## Ti5W3C8 in R-3m
r²SCAN results
volume: 10.1 Å³/atom